r2SCAN run on SrMg6Au4 (space group P-6m2) finished: formation energy = -0.58 eV per atom